Calculated properties

[WC] CoIrPt4 (C2/m, no. 12) (remark: doubtful: it includes the strain energy of another functional's geometry): excess enthalpy over a mechanical mixture of Immm IrPt2 and Immm CoPt2 = -9.251 meV/atom
[DFT-r2SCAN] Co3IrPt8 (C2/m, no. 12): excess enthalpy over a mechanical mixture of Immm IrPt2 and Immm CoPt2 = -22.51 meV/atom, ν (Hill average) = 0.317, longitudinal acoustic velocity (polycrystalline average) = 4.590 km s⁻¹, polycrystalline transverse sound velocity = 2.377 km s⁻¹, Debye temperature Θ_D from the average sound velocity = 326.1 K